Calculated properties

LDA predicts that Ca1 Mg1 S2 (space group Cmcm) has a computed E_gap of 2.7 eV.
PET-OMAD-S+D3(BJ) (machine-learned potential) gives Ag1 H4 Mo1 N1 O4 (space group I-4) (remark: without LO-TO splitting) a maximum zone-center phonon frequency (no LO-TO splitting) of 3175 cm^-1.